DFT results

According to MS2, CdHg₂S₂Se in No. 36 has a computed smallest direct gap of 0.156 eV. According to HSE06+D3, CH₄N₂Se in No. 26 has a ρ of 2.126 g/cc, an average nearest-neighbor distance ⟨dNN⟩ of 1.160 Å, a lattice constant a of 8.741 Å, a b lattice parameter of 5.700 Å, a c-axis length of 7.715 Å and an average first-shell bond length around the Se site of 1.867 Å. According to GGA-PBEsol, cubic TiS₂ (-2.4% uniaxial strain along [001], other dimensions held) has an E_strained − E_unstrained of 3.709 meV per atom and a uniaxial stress (tension positive) of -2.104 GPa. According to r²SCAN+D4, MgCdHgTe₃ in No. 20 has a conduction-band effective mass of 0.10 mₑ. According to HSE06+D3(BJ), Ti3PtS8 in P-3m1 has a computed smallest direct gap of 1.204 eV. According to GGA-PBEsol, CoNi₇Si₂ in No. 139 (remark: not the ground state; doubtful) has a formation enthalpy of -0.23 eV/atom. At the GGA-PBEsol level, fcc Ti shows a c44 of 57.47 GPa, a Poisson's ratio (Voigt–Reuss–Hill average) of 0.355, a polycrystalline longitudinal sound velocity of 5.861 km s⁻¹, a S-wave velocity of the polycrystalline material of 2.781 km s⁻¹ and an elastic-constant Debye temperature TD of 364.5 K. In experiments on Ti (P63/mmc), the Poisson's ratio is 0.34 (>99% purity), the longitudinal speed of sound is 6100 m/s, or 6.1 km/s (typical value), the transverse speed of sound is 3.1 km/s (isotropic) and the Debye temperature is 430 K (approximate value). According to HSE, Na₂ScInCl₆ in No. 146 (+2.25% uniaxial strain along [1-100]) has a computed smallest direct gap of 3.693 eV.